HSE06 run on LiMgAl4 (F-43m, No. 216) finished: formation energy from the elements = -0.03 eV/atom
LDA run on NiCuO6 (R-3, No. 148) (remark: doubtful: it includes the strain energy of another functional's geometry) finished: formation energy from the elements = -0.11 eV/atom
AM05 run on Ag2Cu5 (R-3m) (remark: doubtful: it includes the strain energy of another functional's geometry) finished: formation energy from the elements = 0.09 eV/atom
PBEsol run on Co2AgCu (Cm, No. 8) finished: formation energy from the elements = 0.21 eV/atom
r2SCAN+rVV10 run on Hg2Zn5S7 (R3m, No. 160) finished: formation energy from the elements = -0.78 eV/atom
mBEEF run on BaMg6Ag4 (P-6m2) (remark: doubtful: it includes the strain energy of another functional's geometry) finished: formation energy from the elements = -0.26 eV/atom
PBEsol run on Ta2Hf5 (C2/m) finished: formation energy from the elements = 0.11 eV/atom
PBEsol run on Ca2SbPO6 (Cmcm) finished: formation energy from the elements = -2.60 eV/atom
PBEsol run on YSc4Pt5 (P4/mmm) finished: formation energy from the elements = -1.19 eV/atom
PBEsol run on CrMo4Ni (P3m1, No. 156) finished: formation energy from the elements = 0.39 eV/atom
SevenNet-l3i5 (machine-learned potential) run on MoNbSeTe3 (P3m1, No. 156) (remark: doubtful: it includes the strain energy of another functional's geometry) finished: formation energy from the elements = -0.46 eV/atom
PBEsol run on Ni2CuAl4 (R3m) finished: formation energy from the elements = -0.19 eV/atom
PBEsol run on MoCoGaC (P6_3mc, No. 186) finished: formation energy from the elements = -0.16 eV/atom
rev-vdW-DF2 run on TaPtS2Se2 (Cm, No. 8) finished: formation energy from the elements = -0.65 eV/atom
LDA run on Ag4In3Sn3 (P3m1, No. 156) (remark: doubtful: it includes the strain energy of another functional's geometry) finished: formation energy from the elements = -0.01 eV/atom
MS-PBEl run on K5CoSeO2 (P4/mmm, No. 123) finished: formation energy from the elements = -1.08 eV/atom
PET-OMat-S (machine-learned potential) run on BaCo2Sn2 (I4/mmm, No. 139) finished: formation energy from the elements = -0.16 eV/atom
LDA run on Ta5Te2 (I4/mmm, No. 139) finished: formation energy from the elements = -0.16 eV/atom
PBEsol run on FeCo3Pt4Ni6 (Pm, No. 6) finished: formation energy from the elements = 0.03 eV/atom
optB88-vdW run on CdMg7S6Se2 (P3m1, No. 156) (remark: doubtful: it includes the strain energy of another functional's geometry) finished: formation energy from the elements = -1.54 eV/atom
PBEsol run on LaFeS3 (Pnma, No. 62) finished: formation energy from the elements = -1.27 eV/atom
LDA run on Ba4CuAuBi2 (P4/mmm) (remark: doubtful: it includes the strain energy of another functional's geometry) finished: formation energy from the elements = -0.67 eV/atom
HSE06 run on Zn4Sb2S (I4/mmm, No. 139) (remark: doubtful: it includes the strain energy of another functional's geometry) finished: formation energy from the elements = 0.08 eV/atom
MACE-MPA-0 (machine-learned potential) run on Ag5BiO5 (C2/m) finished: formation energy from the elements = -0.44 eV/atom